Boltzmann equation in PET-OMat (on a structure that the potential relaxed and DFT didn't) gives AcCdPO (space group P4/nmm) (temperature: 300) a thermal-conductivity-weighted median phonon mean free path at 300 K from the BTE with a machine-learning interatomic potential of 21.8 nm.
Boltzmann equation in PET-MAD (on a structure that the potential relaxed and DFT didn't) predicts that KO8P2Sb (space group R-3, rhombohedral) (temperature: 300) has a thermal-conductivity-weighted median phonon mean free path at 300 K from the BTE with a machine-learning interatomic potential of 10.7 nm.
Boltzmann equation in PET-OMat (on a structure that the potential relaxed and DFT didn't) gives Ba2PbZrO6 (space group R-3) (temperature: 300) a thermal-conductivity-weighted median phonon mean free path at 300 K from the BTE with a machine-learning interatomic potential of 2.0 nm.
Boltzmann equation in PET-MAD (on a structure that the potential relaxed and DFT didn't) gives LaBiZrO6 (space group P312) (temperature: 300) a thermal-conductivity-weighted median phonon mean free path at 300 K from the BTE with a machine-learning interatomic potential of 26.6 nm.
Boltzmann equation in PET-MAD (on a structure that the potential relaxed and DFT didn't) predicts that potassium metatitanate (K2TiO3) (space group Cmcm, orthorhombic) (temperature: 300) has a thermal-conductivity-weighted median phonon mean free path at 300 K from the BTE with a machine-learning interatomic potential of 3.3 nm.
Boltzmann equation in PET-MAD (on a structure that the potential relaxed and DFT didn't) gives ordered Ga0.2Al0.8N (space group P3m1, trigonal) (temperature: 300) a thermal-conductivity-weighted median phonon mean free path at 300 K from the BTE with a machine-learning interatomic potential of 154.0 nm.
Boltzmann equation in PET-MAD (on a structure that the potential relaxed and DFT didn't) predicts that lithium platinate (Li2PtO3) (space group C2/m, monoclinic) (temperature: 300, grain: 20) has a thermal-conductivity-weighted median phonon mean free path at 300 K from the BTE with a machine-learning interatomic potential of 11.6 nm and a mean LTC in 20 nm grains at 300 K from Boltzmann transport calculations using a machine-learned force field of 2.1 W/m-K.